a collision-limit estimate on CCSD(T)//PBE0-D3(BJ) gives the gas-phase reaction Fe(CO)4(thf) → Fe(CO)4 + THF (thf: tetrahydrofuran) (remark: not checked against measurements; a ground state's spin is unsure; a large T1 diagnostic) a log10 of an upper bound on the high-pressure rate constant in s⁻¹ at 200 °C of 8.0, a log10 of an upper bound on the high-pressure rate constant in s⁻¹ at 300 °C of 10.0 and a log10 of an upper bound on the high-pressure rate constant in s⁻¹ at 400 °C of 11.5. a collision-limit estimate on r2SCAN-D4//PBE0-D3(BJ) gives the gas-phase reaction Ti(NMe2)3(NEt2) → Ti(NMe2)2(NEt2) + NMe2 (remark: not checked against measurements) a log10 of an upper bound on the high-pressure rate constant in s⁻¹ at 200 °C of -15.9, a log10 of an upper bound on the high-pressure rate constant in s⁻¹ at 300 °C of -9.7 and a log10 of an upper bound on the high-pressure rate constant in s⁻¹ at 400 °C of -5.4. a collision-limit estimate on ωB97M-V//PBE0-D3(BJ) predicts that the gas-phase reaction [AlH2(NEtMe)]2 → 2 AlH2(NEtMe) (remark: not checked against measurements) has a log10 of an upper bound on the high-pressure rate constant in s⁻¹ at 200 °C of -4.8, a log10 of an upper bound on the high-pressure rate constant in s⁻¹ at 300 °C of -0.3 and a log10 of an upper bound on the high-pressure rate constant in s⁻¹ at 400 °C of 2.8. a collision-limit estimate on CCSD(T)//PBE0-D3(BJ) predicts that the gas-phase reaction MgCp(OiPr) → MgCp + OiPr (remark: not checked against measurements) has a log10 of an upper bound on the high-pressure rate constant in s⁻¹ at 200 °C of -27.6, a log10 of an upper bound on the high-pressure rate constant in s⁻¹ at 300 °C of -19.7 and a log10 of an upper bound on the high-pressure rate constant in s⁻¹ at 400 °C of -14.1. a collision-limit estimate on ωB97M-V//PBE0-D3(BJ) gives the gas-phase reaction AlMe2(dmae) → AlMe2 + dmae (dmae: 2-dimethylaminoethoxo) (remark: not checked against measurements) a log10 of an upper bound on the high-pressure rate constant in s⁻¹ at 200 °C of -43.3, a log10 of an upper bound on the high-pressure rate constant in s⁻¹ at 300 °C of -32.1 and a log10 of an upper bound on the high-pressure rate constant in s⁻¹ at 400 °C of -24.3. a collision-limit estimate on ωB97M-V//PBE0-D3(BJ) predicts that the gas-phase reaction Ir(CO)3(NO) → Ir(CO)3 + NO (remark: not checked against measurements; unsure, as CCSD(T) disagrees) has a log10 of an upper bound on the high-pressure rate constant in s⁻¹ at 200 °C of 2.2, a log10 of an upper bound on the high-pressure rate constant in s⁻¹ at 300 °C of 5.2 and a log10 of an upper bound on the high-pressure rate constant in s⁻¹ at 400 °C of 7.3. a collision-limit estimate on ωB97M(2)//PBE0-D3(BJ) gives the gas-phase reaction GaF2Cl → GaF2 + Cl (remark: not checked against measurements) a log10 of an upper bound on the high-pressure rate constant in s⁻¹ at 200 °C of -27.4, a log10 of an upper bound on the high-pressure rate constant in s⁻¹ at 300 °C of -19.7 and a log10 of an upper bound on the high-pressure rate constant in s⁻¹ at 400 °C of -14.3. a collision-limit estimate on ωB97M(2)//PBE0-D3(BJ) gives the gas-phase reaction Co(CO)3(NO) → Co(CO)2(NO) + CO (remark: not checked against measurements; the functionals disagree widely; far from the other functionals) a log10 of an upper bound on the high-pressure rate constant in s⁻¹ at 200 °C of -10.7, a log10 of an upper bound on the high-pressure rate constant in s⁻¹ at 300 °C of -5.6 and a log10 of an upper bound on the high-pressure rate constant in s⁻¹ at 400 °C of -2.0. a collision-limit estimate on ωB97M-V//PBE0-D3(BJ) predicts that the gas-phase reaction SiCl3I → SiCl2I + Cl (remark: not checked against measurements) has a log10 of an upper bound on the high-pressure rate constant in s⁻¹ at 200 °C of -31.7, a log10 of an upper bound on the high-pressure rate constant in s⁻¹ at 300 °C of -23.1 and a log10 of an upper bound on the high-pressure rate constant in s⁻¹ at 400 °C of -17.0. a collision-limit estimate on CCSD(T)//PBE0-D3(BJ) gives the gas-phase reaction Zn(CF3)Cl → Zn(CF3) + Cl (remark: not checked against measurements) a log10 of an upper bound on the high-pressure rate constant in s⁻¹ at 200 °C of -31.8, a log10 of an upper bound on the high-pressure rate constant in s⁻¹ at 300 °C of -23.2 and a log10 of an upper bound on the high-pressure rate constant in s⁻¹ at 400 °C of -17.2. a collision-limit estimate on r2SCAN-D4//PBE0-D3(BJ) predicts that the gas-phase reaction TiCl3(SMe) → TiCl3 + SMe (remark: not checked against measurements) has a log10 of an upper bound on the high-pressure rate constant in s⁻¹ at 200 °C of -13.6, a log10 of an upper bound on the high-pressure rate constant in s⁻¹ at 300 °C of -8.2 and a log10 of an upper bound on the high-pressure rate constant in s⁻¹ at 400 °C of -4.4. a collision-limit estimate on ωB97M(2)//PBE0-D3(BJ) gives the gas-phase reaction [BeCl2]2 → 2 BeCl2 (remark: not checked against measurements) a log10 of an upper bound on the high-pressure rate constant in s⁻¹ at 200 °C of 5.6, a log10 of an upper bound on the high-pressure rate constant in s⁻¹ at 300 °C of 7.6 and a log10 of an upper bound on the high-pressure rate constant in s⁻¹ at 400 °C of 9.0. a collision-limit estimate on ωB97M(2)//PBE0-D3(BJ) gives the gas-phase reaction BMeCl2 → BCl2 + Me (remark: not checked against measurements) a log10 of an upper bound on the high-pressure rate constant in s⁻¹ at 200 °C of -31.3, a log10 of an upper bound on the high-pressure rate constant in s⁻¹ at 300 °C of -22.6 and a log10 of an upper bound on the high-pressure rate constant in s⁻¹ at 400 °C of -16.5. a collision-limit estimate on CCSD(T)//PBE0-D3(BJ) predicts that the gas-phase reaction SiMe3(NHEt) → SiMe3 + NHEt (remark: not checked against measurements) has a log10 of an upper bound on the high-pressure rate constant in s⁻¹ at 200 °C of -27.9, a log10 of an upper bound on the high-pressure rate constant in s⁻¹ at 300 °C of -19.6 and a log10 of an upper bound on the high-pressure rate constant in s⁻¹ at 400 °C of -13.9. a collision-limit estimate on CCSD(T)//PBE0-D3(BJ) gives the gas-phase reaction SbH2(OtBu) → SbH2 + OtBu (remark: not checked against measurements) a log10 of an upper bound on the high-pressure rate constant in s⁻¹ at 200 °C of -11.7, a log10 of an upper bound on the high-pressure rate constant in s⁻¹ at 300 °C of -6.5 and a log10 of an upper bound on the high-pressure rate constant in s⁻¹ at 400 °C of -2.8. a collision-limit estimate on ωB97M-V//PBE0-D3(BJ) gives the gas-phase reaction VCl3(SH) → VCl3 + SH (remark: not checked against measurements; unsure, as CCSD(T) disagrees) a log10 of an upper bound on the high-pressure rate constant in s⁻¹ at 200 °C of -4.3, a log10 of an upper bound on the high-pressure rate constant in s⁻¹ at 300 °C of -0.6 and a log10 of an upper bound on the high-pressure rate constant in s⁻¹ at 400 °C of 2.1. a collision-limit estimate on r2SCAN-D4//PBE0-D3(BJ) gives the gas-phase reaction TiCp(OMe)3 → Ti(OMe)3 + Cp (remark: not checked against measurements) a log10 of an upper bound on the high-pressure rate constant in s⁻¹ at 200 °C of -11.1, a log10 of an upper bound on the high-pressure rate constant in s⁻¹ at 300 °C of -5.3 and a log10 of an upper bound on the high-pressure rate constant in s⁻¹ at 400 °C of -1.2. a collision-limit estimate on ωB97M(2)//PBE0-D3(BJ) gives the gas-phase reaction NI2 → NI + I (remark: not checked against measurements) a log10 of an upper bound on the high-pressure rate constant in s⁻¹ at 200 °C of 1.7, a log10 of an upper bound on the high-pressure rate constant in s⁻¹ at 300 °C of 4.1 and a log10 of an upper bound on the high-pressure rate constant in s⁻¹ at 400 °C of 5.8. a collision-limit estimate on r2SCAN-D4//PBE0-D3(BJ) predicts that the gas-phase reaction MoH5 → MoH4 + H (remark: not checked against measurements) has a log10 of an upper bound on the high-pressure rate constant in s⁻¹ at 200 °C of -7.5, a log10 of an upper bound on the high-pressure rate constant in s⁻¹ at 300 °C of -3.4 and a log10 of an upper bound on the high-pressure rate constant in s⁻¹ at 400 °C of -0.6. a collision-limit estimate on CCSD(T)//PBE0-D3(BJ) gives the gas-phase reaction ReCl3 → ReCl2 + Cl (remark: not checked against measurements; a ground state's spin is unsure) a log10 of an upper bound on the high-pressure rate constant in s⁻¹ at 200 °C of -17.7, a log10 of an upper bound on the high-pressure rate constant in s⁻¹ at 300 °C of -11.9 and a log10 of an upper bound on the high-pressure rate constant in s⁻¹ at 400 °C of -7.9. a collision-limit estimate on PBE0-D3(BJ) gives the gas-phase reaction [La(OH)3]2 → 2 La(OH)3 (remark: not checked against measurements) a log10 of an upper bound on the high-pressure rate constant in s⁻¹ at 200 °C of -4.4, a log10 of an upper bound on the high-pressure rate constant in s⁻¹ at 300 °C of -0.3 and a log10 of an upper bound on the high-pressure rate constant in s⁻¹ at 400 °C of 2.6. a collision-limit estimate on r2SCAN-D4//PBE0-D3(BJ) gives the gas-phase reaction BMe2(NCO) → BMe2 + NCO (remark: not checked against measurements) a log10 of an upper bound on the high-pressure rate constant in s⁻¹ at 200 °C of -41.6, a log10 of an upper bound on the high-pressure rate constant in s⁻¹ at 300 °C of -31.0 and a log10 of an upper bound on the high-pressure rate constant in s⁻¹ at 400 °C of -23.6. a collision-limit estimate on ωB97M(2)//PBE0-D3(BJ) predicts that the gas-phase reaction ZrCp(OiPr)3 → ZrCp(OiPr)2 + OiPr (remark: not checked against measurements) has a log10 of an upper bound on the high-pressure rate constant in s⁻¹ at 200 °C of -30.2, a log10 of an upper bound on the high-pressure rate constant in s⁻¹ at 300 °C of -21.4 and a log10 of an upper bound on the high-pressure rate constant in s⁻¹ at 400 °C of -15.2. a collision-limit estimate on ωB97M(2)//PBE0-D3(BJ) predicts that the gas-phase reaction Mg(hmds)2 → Mg(hmds) + hmds (hmds: bis(trimethylsilyl)amido) (remark: not checked against measurements) has a log10 of an upper bound on the high-pressure rate constant in s⁻¹ at 200 °C of -25.3, a log10 of an upper bound on the high-pressure rate constant in s⁻¹ at 300 °C of -17.4 and a log10 of an upper bound on the high-pressure rate constant in s⁻¹ at 400 °C of -11.8.